| Formula | Case | Theory | Isotropic part of the nitrogen-14 hyperfine tensor [MHz] | Nitrogen-14 anisotropic hyperfine parameter (A∥ − a)/2 [MHz] | e²Qq/h (¹⁴N) [MHz] | Atomic spin population (Voronoi partitioning) [electrons] |
|---|---|---|---|---|---|---|
| w-AlN | Ge–Zn defect pair (GeAl–ZnAl), charge +1, spin 1/2, about C1 symmetry, nucleus: N with 3 Al at 1.85 to 1.89 Å and 1 Zn at 1.95 Å, 3.29 Å from the atom with the most spin | DD-PBE0 on HSE06 geometries | 2.41 | 3.60 | 1.10 | 0.067 |